Compound	Case	Functional	Remark	Dissociation energy for loss of one atom as an isolated adatom [eV]
Cu_4 cluster on the bare buckled-dimer Ge(100) surface in its p(2×2) cell	most stable cluster geometry obtained, surface reaction not included	rev-vdW-DF2	the same calculation in r2SCAN+rVV10 missed its lab check; an atom lies within the surface; may include a change of the surface itself; includes the cost of raising sunken adatoms to the surface; includes a change of depth between the clusters; a cluster reacted with the surface in this method	-0.32